Calculated properties

* 1T-HfSe2, biaxially strained by +1.5% in the (0001) plane, cell otherwise fixed: LDA lowest Γ-point phonon frequency excluding acoustic modes (imaginary reported as negative) 97.23 1/cm
* AuAgIn8 (C222, orthorhombic): MACE-MPA-0 (machine-learned potential) lowest Γ-point phonon frequency excluding acoustic modes (imaginary reported as negative) 29.22 1/cm
* ZrSn3S8 (R-3m, rhombohedral): MACE-MPA-0 (machine-learned potential) lowest Γ-point phonon frequency excluding acoustic modes (imaginary reported as negative) 52.51 1/cm
* ordered Ta0.8Nb0.2P (P-6m2, hexagonal): PBEsol lowest Γ-point phonon frequency excluding acoustic modes (imaginary reported as negative) 84.80 1/cm
* Pb3CdTe4 (R-3m, rhombohedral): GFN1-xTB (tight binding) lowest Γ-point phonon frequency excluding acoustic modes (imaginary reported as negative) 54.53 1/cm
* Be3Mg (P-6m2): PBEsol lowest Γ-point phonon frequency excluding acoustic modes (imaginary reported as negative) 184.6 1/cm
* hcp Ru (P63/mmc, hexagonal), +2% (0001) biaxial strain: CHGNet 0.3.0 (machine-learned potential) lowest Γ-point phonon frequency excluding acoustic modes (imaginary reported as negative) 104.3 1/cm
* BiSbSeTe2 (R3m): PET-OMat-S+D3(BJ) (machine-learned potential) lowest Γ-point phonon frequency excluding acoustic modes (imaginary reported as negative) 46.13 1/cm
* AgCuO (Cmme, orthorhombic), at a pressure of 5 GPa: PET-OMAD-S (machine-learned potential) lowest Γ-point phonon frequency excluding acoustic modes (imaginary reported as negative) 27.32 1/cm
* ordered PbS0.5Se0.5 (P4/nmm, tetragonal): LDA lowest Γ-point phonon frequency excluding acoustic modes (imaginary reported as negative) 29.56 1/cm
* AgNi2Sn (F-43m, cubic): MACE-MPA-0 (machine-learned potential) lowest Γ-point phonon frequency excluding acoustic modes (imaginary reported as negative) 106.0 1/cm
* InScN2 (P3m1): SevenNet-l3i5 (machine-learned potential) lowest Γ-point phonon frequency excluding acoustic modes (imaginary reported as negative) 50.54 1/cm
* ordered PdPtGe0.5Si1.5 (Pm, monoclinic): PET-OMat-S (machine-learned potential) lowest Γ-point phonon frequency excluding acoustic modes (imaginary reported as negative) 47.07 1/cm
* Sn2NF (Pmn21): optB88-vdW (remark: doubtful) lowest Γ-point phonon frequency excluding acoustic modes (imaginary reported as negative) 51.84 1/cm
* Ru7Ni3 (Amm2): PET-OMat-S (machine-learned potential) lowest Γ-point phonon frequency excluding acoustic modes (imaginary reported as negative) 81.72 1/cm
* HfSeTe, sheet, +1.5% biaxial strain in its plane: PET-OMat-S (machine-learned potential) lowest Γ-point phonon frequency excluding acoustic modes (imaginary reported as negative) 65.47 1/cm
* ZrS2, isolated sheet, in-plane strain: -1%, biaxial: GFN1-xTB (tight binding) lowest Γ-point phonon frequency excluding acoustic modes (imaginary reported as negative) 171.9 1/cm
* BaPI (Cc, monoclinic): SevenNet-l3i5 (machine-learned potential) lowest Γ-point phonon frequency excluding acoustic modes (imaginary reported as negative) 30.81 1/cm
* HgZnS2 (P3m1): LDA lowest Γ-point phonon frequency excluding acoustic modes (imaginary reported as negative) 33.93 1/cm
* Na6SbBi (P-6m2, hexagonal), under uniaxial strain of +1% in the [1-100] direction: PBE lowest Γ-point phonon frequency excluding acoustic modes (imaginary reported as negative) 36.62 1/cm
* hcp Zr, applied [0001]–[1-100] shear of +2.25%: CHGNet 0.3.0 (machine-learned potential) lowest Γ-point phonon frequency excluding acoustic modes (imaginary reported as negative) 43.30 1/cm
* ZnSiN2 (R3m): LDA lowest Γ-point phonon frequency excluding acoustic modes (imaginary reported as negative) 168.7 1/cm
* GeSiN2O (Cm, monoclinic), -1.5% (001) biaxial strain: PBEsol lowest Γ-point phonon frequency excluding acoustic modes (imaginary reported as negative) 204.3 1/cm
* WSSe, isolated sheet: PBEsol lowest Γ-point phonon frequency excluding acoustic modes (imaginary reported as negative) 201.9 1/cm